Simulation summary

We ran PET-OMAD-S (machine-learned potential) on NaYAsBr [R3m] (at a pressure of 2 GPa) and found that its lowest optical phonon frequency at Γ (imaginary shown as negative) is 87.52 cm^-1.

We ran MACE-MPA-0 (machine-learned potential) on zinc metastannate (ZnSnO3) [Ibam] and found that its lowest optical phonon frequency at Γ (imaginary shown as negative) is -98.54 cm^-1.

When Ga8PAs6Sb [Pmm2] is calculated with PET-OMAD-S (machine-learned potential), the lowest optical phonon frequency at Γ (imaginary shown as negative) is 63.87 cm^-1.

We ran r2SCAN+rVV10 on MoSSe [P-6m2] and found that its lowest optical phonon frequency at Γ (imaginary shown as negative) is 28.45 cm^-1.

We ran GGA-PBEsol on Ag2PdBr4 [P4/mmm] and found that its lowest optical phonon frequency at Γ (imaginary shown as negative) is -83.34 cm^-1.

When germanium tetrafluoride (GeF4) [I4/mmm] is calculated with PBE+D3(BJ), the lowest optical phonon frequency at Γ (imaginary shown as negative) is 116.1 cm^-1, the mean clamped-ion dielectric constant is 2.257, the orientationally averaged refractive index in the long-wavelength limit is 1.502 and the extraordinary minus ordinary refractive index is -0.040.

We ran PET-OMat-S (machine-learned potential) on B3 aluminum phosphide (under biaxial strain of -1% in the (110) plane) and found that its lowest optical phonon frequency at Γ (imaginary shown as negative) is 431.9 cm^-1.

When cubic cesium lead fluoride [Pm-3m] (under biaxial strain of -1.5% in the (001) plane) is calculated with GGA-PBE (remark: doubtful), the lowest optical phonon frequency at Γ (imaginary shown as negative) is -50.49 cm^-1.